First-principles data

[PBE+D3] CuGeO2 [Cmc2_1]: mean density of states in a window of roughly ±0.2 eV centred on EF = 0.316 states/eV per atom